First-principles data

| formula | space group | case | theory | remark | result |
|---|---|---|---|---|---|
| spinel Rh2CuSe4 | - | +1.6% biaxial strain in the (001) plane | DFT (r2SCAN) | - | average DOS within approximately ±0.4 eV of the Fermi level 0.459 states/eV per atom; E_strain 4.258 meV/atom; direction-averaged in-plane stress σ_ip (positive for tension) 2.172 GPa |
| Al4CuRu | P4/nmm, #129 | +1% biaxial strain in the (001) plane | DFT (PBE) | - | average DOS within approximately ±0.4 eV of the Fermi level 0.425 states/eV per atom; E_strain 1.564 meV/atom; direction-averaged in-plane stress σ_ip (positive for tension) 1.622 GPa |
| NiCu | Pmma | - | DFT (PBE) | doubtful | average DOS within approximately ±0.4 eV of the Fermi level 1.093 states/eV per atom |
| TiNb2N3 | P2/m, #10 | - | WC | - | average DOS within approximately ±0.4 eV of the Fermi level 0.476 states/eV per atom |
| ReMoS2Te2 | Imm2, #44 | +2.4% biaxial strain in the (001) plane, other dimensions held | r2SCAN+rVV10 | - | average DOS within approximately ±0.4 eV of the Fermi level 0.432 states/eV per atom |
| Re3VZrHf | P63mc, #186 | +3% biaxial strain in the (0001) plane | DFT (LDA) | - | average DOS within approximately ±0.4 eV of the Fermi level 0.807 states/eV per atom |
| Cu2FeWSb2 | P4mm, #99 | +3% uniaxial strain along [110] | DFT (PBEsol) | doubtful: the average over energy may be far from the value at the Fermi level itself, and can even change the other way | average DOS within approximately ±0.4 eV of the Fermi level 0.729 states/eV per atom |
| W2NbTaO8 | Cmm2, #35 | - | DFT (r2SCAN) | - | average DOS within approximately ±0.4 eV of the Fermi level 0.338 states/eV per atom |
| CoNi5Al6 | P2/m | -2.4% biaxial strain in the (001) plane | DFT (PBE) | - | average DOS within approximately ±0.4 eV of the Fermi level 0.487 states/eV per atom; DOS spin polarization near E_F 0.28 %; maximum local spin moment 0.136 Bohr magnetons; E_strain 9.019 meV/atom; direction-averaged in-plane stress σ_ip (positive for tension) -5.189 GPa |
| GeSi3C3Sn | P3m1, #156 | +2% biaxial strain in the (0001) plane, other dimensions held | DFT (LDA) | - | average DOS within approximately ±0.4 eV of the Fermi level 0.133 states/eV per atom |
| Al2Ga3Mn5 | C2/m, #12 | no spin | LDA (VWN) | - | average DOS within approximately ±0.4 eV of the Fermi level 1.777 states/eV per atom |
| CuCo7Ta4 | C2/m, #12 | - | DFT (PBEsol) | - | average DOS within approximately ±0.4 eV of the Fermi level 1.347 states/eV per atom |
| TaSi5Ge6 | P-4m2, #115 | - | DFT (PBE) | - | average DOS within approximately ±0.4 eV of the Fermi level 0.307 states/eV per atom |
| Ni2Co2RuSi10 | I4mm, #107 | -2.25% biaxial strain in the (001) plane | LAK | - | average DOS within approximately ±0.4 eV of the Fermi level 0.253 states/eV per atom |
| PTaC2 | P3m1, #156 | - | optB88-vdW | - | average DOS within approximately ±0.4 eV of the Fermi level 0.197 states/eV per atom |
| Th2P2SeS | P21/m, #11 | at 3 GPa | SCAN | - | average DOS within approximately ±0.4 eV of the Fermi level 0.234 states/eV per atom |
| FeCa3N3 | P63/m, #176 | - | AM05 | - | average DOS within approximately ±0.4 eV of the Fermi level 0.329 states/eV per atom; maximum local spin moment 1.726 Bohr magnetons |
| Ge3C2S2 | P3, #143 | +3% biaxial strain in the (0001) plane, other dimensions held | DFT (PBEsol) | - | average DOS within approximately ±0.4 eV of the Fermi level 0.190 states/eV per atom; E_strain 3.918 meV/atom; direction-averaged in-plane stress σ_ip (positive for tension) 1.210 GPa |
| NiReP | Pnma, #62 | - | DFT (PBEsol) | - | average DOS within approximately ±0.4 eV of the Fermi level 0.590 states/eV per atom |
| PdNi6AuIn4 | Pmm2 | - | DFT (r2SCAN) | - | average DOS within approximately ±0.4 eV of the Fermi level 0.705 states/eV per atom |
| Ti7ZrN8 | P2/m, #10 | - | AM05 | - | average DOS within approximately ±0.4 eV of the Fermi level 0.390 states/eV per atom |
| NbVC2 | Fd-3m, #227 | - | MS2 | - | average DOS within approximately ±0.4 eV of the Fermi level 0.431 states/eV per atom |
| Ti2NbHfO8 | Cmm2, #35 | at 2.5 GPa | DFT (r2SCAN) | doubtful | average DOS within approximately ±0.4 eV of the Fermi level 0.292 states/eV per atom; DOS spin polarization near E_F 70.65 % |
| YLuRu6C4 | P6/mmm | +2.25% biaxial strain in the (0001) plane, other dimensions held | DFT (PBE) | - | average DOS within approximately ±0.4 eV of the Fermi level 0.488 states/eV per atom |
| Nb3TaTe8 | P2/m, #10 | - | LDA (VWN) | - | average DOS within approximately ±0.4 eV of the Fermi level 0.655 states/eV per atom |
| V5B2Si | I4/mcm | - | WC | - | average DOS within approximately ±0.4 eV of the Fermi level 0.476 states/eV per atom |
| Co8TiNb2Ta | P3m1, #156 | +1.5% uniaxial strain along [0001] | DFT (r2SCAN) | doubtful | average DOS within approximately ±0.4 eV of the Fermi level 1.277 states/eV per atom; DOS spin polarization near E_F -18.82 %; maximum local spin moment 1.619 Bohr magnetons |
| LiAu3MnBe3 | R3, #146 | - | DFT (PBEsol) | - | average DOS within approximately ±0.4 eV of the Fermi level 0.270 states/eV per atom; maximum local spin moment 3.589 Bohr magnetons |
| Ta3AlC2 | P63/mmc | -2.25% uniaxial strain along [0001] | vdW-DF-cx | - | average DOS within approximately ±0.4 eV of the Fermi level 0.220 states/eV per atom |
| SnInAg9Au | P4mm, #99 | +2% uniaxial strain along [001], other dimensions held | DFT (r2SCAN) | - | average DOS within approximately ±0.4 eV of the Fermi level 0.288 states/eV per atom; E_strain 2.955 meV/atom; applied uniaxial stress (σ > 0 for tension) 2.314 GPa |
| HgAg5 | P3m1, #156 | - | DFT (LDA) | - | average DOS within approximately ±0.4 eV of the Fermi level 0.274 states/eV per atom |
| Ni4CoSi10 | Immm, #71 | -1% biaxial strain in the (010) plane | DFT (PBEsol) | doubtful: the average over energy may be far from the value at the Fermi level itself, and can even change the other way | average DOS within approximately ±0.4 eV of the Fermi level 0.217 states/eV per atom |